DFT results

Sr5Cd2Sb5F (#63), (001) face, Sr termination above Cd by r2SCAN+rVV10 -> work function 2.27 eV
Te4O9 (R-3), C on O's site, site 18f at 0.03 0.77 0.55 by r2SCAN+rVV10 with HSE06 band edges (remark: further charges may be stable) -> transition level above valence band (+1/0) 2.40 eV, transition level below conduction band (+1/0) 1.17 eV
NaP (#19), Se_P center, 4a position (0.15, 0.18, 0.12), optimal growth conditions for forming this defect by r2SCAN with HSE06 band edges -> formation energy with Fermi level at valence band top (charge +1) 1.36 eV, formation energy with Fermi level at valence band top (charge 0) 2.05 eV, formation energy with Fermi level at valence band top (charge -1) 3.15 eV, formation energy with Fermi level at valence band top (charge -2) 4.56 eV, formation energy with Fermi level at valence band top (charge -3) 6.06 eV
Sr0.969Ni0.031O (Fm-3m), random alloy by HSE06 hybrid DFT -> calculated band gap 4.21 eV
Y3HfRh4 (P4/mmm), (001) surface, ending in half a plane of Y over Rh by r2SCAN meta-GGA -> tensile surface stress averaged over directions 3.2 N/m
bixbyite In2O3 (Ia-3), Ti on In's site next to interstitial O by PBE0 -> binding energy (positive if they attract) (Ti_In(+1) + O_i(+1) → Ti_In–O_i(+2)) 0.24 eV, binding energy (positive if they attract) (Ti_In(+1) + O_i(0) → Ti_In–O_i(+1)) 0.75 eV, binding energy (positive if they attract) (Ti_In(+1) + O_i(-2) → Ti_In–O_i(-1)) 1.32 eV
YAgTe2 (#113), (001) face, 2 Te termination above Y, from the bulk band edges by HSE06 hybrid DFT -> electron affinity 3.70 eV
InGaZnO4 (#10), (Vac_Ga + Vac_O) complex, long-range-ordered alloy by r2SCAN meta-GGA (remark: the host may rearrange around v_Ga–v_O(+2); a lower state of v_Ga–v_O(+2) may be missing; the host may rearrange around v_Ga(0); v_Ga can rearrange into a lower defect) -> binding energy (positive if they attract) (v_Ga(0) + v_O(+2) → v_Ga–v_O(+2)) 1.43 eV
perovskite TlCrO3, (121) face, O termination above 2 O, from the bulk band edges by HSE06 hybrid DFT -> electron affinity 5.28 eV
HgCd2S3 (#36), In_Cd center, optimal growth conditions for forming the defect by r2SCAN+rVV10 with HSE06 band edges -> formation energy with Fermi level at valence band top (charge +1) -1.13 eV, formation energy with Fermi level at valence band top (charge 0) 0.47 eV
PtSnO4 (#12) by r2SCAN+rVV10 -> volume 12.0 Å³/atom
Ag2ZnP2O7 (P42/mnm), (100) surface, ending in AgO2 over AgP2O2 by r2SCAN meta-GGA -> filled surface states above valence top 0.64 eV, tensile surface stress averaged over directions -0.5 N/m